Y₂Ag [Pnma] was studied in r²SCAN, where its density equals 5.83 g/cc, its energy relative to the most stable decomposition products equals -6 meV per atom, its atomisation energy per atom equals 3.92 eV atom⁻¹ and its DOS at EF equals 0.89 per eV per atom.

ordered K₀.₅Na₀.₅MgH₃ [Fm3̄m] was studied in r²SCAN, where its magnetization M equals 0.00 μB/atom.